First-principles data

We ran DFT (LDA) on a (111)-oriented surface of Fe in Fm-3m, No. 225 (film thickness 9.8 Å) (remark: doubtful) and found that its DOS within ~0.2 eV of E_F is 1.729 states/eV per atom. We ran vdW-DF2 on a (11-20)-oriented surface of YLa in P3m1, No. 156 (film thickness 7.4 Å) and found that its DOS within ~0.2 eV of E_F is 1.801 states/eV per atom.